Simulation summary

formula  space group  case  functional  remark  result
monoclinic HfO2, space group P21/c, doped with lutetium (6.25% of cation sites) and containing 1.56% compensating oxygen vacancies  -  clamped to the polar phase's (001) plane at 0% biaxial strain, in its own lowest orientation, one quasi-random Hf30Lu2O63 cell  r2SCAN+rVV10  not checked against measurements  pseudocubic short-axis length 5.029 Å; intermediate-length cell edge in the pseudocubic setting 5.238 Å; longest pseudocubic lattice parameter 5.261 Å
F-covered Mo(110) at a coverage of 7.2 F atoms/nm², starting from the clean surface  -  reaction F(g) → F(surface), 0.84 nm² cell  rev-vdW-DF2//r2SCAN+rVV10  r2SCAN+rVV10 missed its lab check  ΔE_r averaged over coverage from 0 to this value -5.26 eV
SiGe (F-43m) with 6.25% of the Si atoms replaced by In (1.5×10²¹ cm⁻³)  -  ordered alloy, periodic array of neutral dopants, at the undoped r2SCAN lattice, no spin-orbit coupling  r2SCAN  not checked against measurements; the mass is rough, as the band is strongly mixed  doped-to-undoped band velocity ratio at the Fermi surface, corrected for supercell band folding 0.97
amorphous Ta2O5 surface bearing 4.7 OH groups per nm²  -  MoO2Cl2 adsorbed on a full inhibitor layer of aniline (bound by aniline + OH* → C6H6N* + H2O; 3.9 per nm²), less one molecule per cell,, 1.27 nm² cell  rev-vdW-DF2//r2SCAN+rVV10  not checked against measurements; one patch of a glass that a learned potential made; the slab has a lower form  molecular ΔE_ads (negative for binding) -0.47 eV
interstitial O at the asymmetric 64° grain boundary (8 -9 1 12)/(3 2 -5 -18) in hcp Ru  -  site ranked 116 of 159 from the most stable by a learned potential, 0.8 solute atoms per nm²  PBEsol + Landauer transport  the same calculation in r2SCAN missed its lab check on pure metals' clean boundaries  increase in resistance-area product over the clean boundary 0.071 fΩ m²; Sharvin-corrected specific resistance 0.762 fΩ m²; mean electron reflectance with the (8 -9 1 12) grain as the incident side 55.8 %; mean electron reflectance with the (3 2 -5 -18) grain as the incident side 57.6 %; Landauer–Büttiker conductance per unit area 0.7437 ×10¹⁵ S/m²
ScF3(100) surface at its five-coordinated site  -  reaction Sc(OCH3)* + F* + CH3OH(g) → Sc(OCH3)2* + HF(g) at a top Sc atom (originally bonded to 5 F), 1.62 nm² cell  r2SCAN+rVV10  not checked against measurements  reaction energy of the ligand's uptake 0.54 eV
β-Si3N4  P63/m  N on Si's site, net spin 0 μB at charge -1 and 1 μB at charge -2  r2SCAN  this method missed its lab check  double acceptor level (-/2-) above E_v 2.40 eV; double acceptor level (-/2-) below E_c 2.59 eV
isolated neutral Sc–Te diatomic system  -  lowest electronic state found, classical scattering by the repulsive part of the potential, by centre-of-mass energy  scalar-relativistic ωB97M-V  not checked against measurements  momentum-transfer cross section at 100 eV 4.87 Å²; momentum-transfer cross section at 300 eV 2.91 Å²; momentum-transfer cross section at 1000 eV 1.46 Å²; momentum-transfer cross section at 3000 eV 0.737 Å²
oxygen interstitial in melt-quenched amorphous InGaZnO4 (270 K/ps)  -  at a site where it rests at charge 0 as a peroxide ion, with O bonded to Ga at 2.10 Å, In at 2.19 Å, Ga at 2.28 Å, and O bonded to In at 2.22 Å, In at 2.24 Å, Fermi level at the conduction band minimum, against ½O2  DD-PBE0  a learned potential made the glass; not checked against measurements, and a related check on crystals missed; one site in one model  formation energy in charge state 0 0.99 eV
gaseous MoCl5(AsH3)⁻  -  triplet, anion of: (arsine)pentachloromolybdenum  ωB97X-D3(BJ)  -  zero-point energy 0.863 eV
lanthanum-doped HfO2/SiO2 on (001) silicon  -  model's 2 O atoms bonded to two Si and one La in the amorphous SiO2 on the channel's lower face in a stack  PBEsol on HSE06 geometries  atoms' shifts narrowly missed their lab check; one small model of the interface; includes this model's interface dipole  mean O 1s binding energy shift in the initial-state approximation with respect to the average line position within the amorphous SiO2 on top of the channel 0.08 eV; lowest initial-state O 1s XPS shift from the average binding energy inside the amorphous SiO2 on the top side of the channel -0.24 eV; max. initial-state O 1s BE shift vs. the mean line inside a-SiO2 on the channel's top face 0.40 eV
non-crystalline In–Ga–Zn oxide with [In]:[Ga]:[Zn] = 1:3:6  -  In atom (neighbours O at 2.12, 2.13, 2.18, 2.24, 2.25 and 2.33 Å; nearest metal Zn at 2.94 Å; 4.27 Å from the defect) at an O vacancy (charge +1; the missing O was bonded to 1 Ga and 3 Zn; nearest metals Ga at 1.7 Å, Zn at 2.1 Å, Zn at 2.4 Å, Zn at 2.7 Å and Zn at 3.3 Å)  HSE06 on r2SCAN geometries  not checked against measurements; a learned potential made the glass; this method's Ga and In couplings were 30 to 70% too small in two measured radicals; the isotropic part lacks core polarization; this form is never the stable one in HSE06  isotropic ¹¹⁵In HFCC 115 MHz; smallest-magnitude principal value of the ¹¹⁵In hyperfine tensor 112 MHz; A_mid(¹¹⁵In) (hyperfine principal value of intermediate magnitude) 113 MHz; ¹¹⁵In hyperfine interaction along the principal axis of strongest coupling 120 MHz
WO3  P21/c  Hf on W's site  r2SCAN with HSE06 band edges  such peaks were too low in GaN  peak emission energy E_em for electron capture at charge -1 (if radiative) 0.98 eV
amorphous In-Ga-Zn oxide (In:Ga:Zn = 5:1:3)  -  O atom (bonded to 1 Ga and 2 Zn; 3.19 Å from the defect) at interstitial H (charge +1; as a hydroxyl; nearest metals Ga at 2.4 Å, Zn at 2.5 Å, Zn at 2.6 Å, Zn at 3.1 Å and Ga at 3.2 Å)  r2SCAN  such values missed their lab check; a learned potential made the glass; includes a lasting rearrangement of the glass  nuclear quadrupole coupling constant C_Q of ¹⁷O 4.84 MHz; quadrupolar asymmetry parameter η_Q 0.58
clean Si(001)-2×1 having a lone gallium atom in the subsurface position just under the site  -  reaction SiH2Cl2(g) → SiHCl2* + H* (dissociative adsorption) at the two atoms of one dimer (bare Si and bare Si), 2.36 nm² cell  transition-state theory on rev-vdW-DF2//r2SCAN+rVV10  r2SCAN+rVV10 missed its lab check on barriers  log10(k/s⁻¹) from the adsorbed state at 800 °C 11.2
reactant complex of the gas-phase ligand exchange WH2Cp2 + AlCl3 → WH2CpCl + AlCpCl2  -  singlet  ωB97M-V//ωB97X-D3(BJ)  not checked against measurements  relative enthalpy at 298 K (vs. separated reactants) -153.8 kJ/mol